Simulation summary

ωB97M-V/SMD//B3LYP-D4 predicts that the third transition state in the aqueous cleavage of the B-O bond of B(OH)2-OSi(OH)3 (a cluster model of borosilicate glass) by acid hydrolysis with H3O⁺ (2 further explicit waters, etchant at 1 mol/L, associative path; at this point: B-O breaks and H transfer) has a B-O WBO (bond to leaving group) of 0.45, an intrinsic atomic orbital (IAO) charge on the B center of 0.93 e and a q_IAO(leaving O) of -0.79 e.

ωB97M-V/SMD//B3LYP-D4 gives the first intermediate in the aqueous cleavage of the B-O bond of BF2-OSi(OH)3 (a cluster model of borosilicate glass) by H3PO4 with H3O⁺ (3 further explicit waters, etchant at 1 mol/L, its parts already together, associative path; at this point: adduct) a B-O WBO (bond to leaving group) of 0.80, an intrinsic atomic orbital (IAO) charge on the B center of 1.00 e and a q_IAO(leaving O) of -0.91 e.